First-principles data

At the r2SCAN + harmonic transition-state theory level, C migration by the interstitial mechanism in Re in P63/mmc (in the fastest direction, within the (001) plane, under 1 bar each of CH4 and H2, as if the solution stayed dilute and no compound formed) (remark: this method missed its lab check on diffusivities) shows a log₁₀[Φ/(atoms m⁻¹ s⁻¹)] at 100 °C of -20.0 and a log₁₀[Φ/(atoms m⁻¹ s⁻¹)] at 400 °C of 1.4.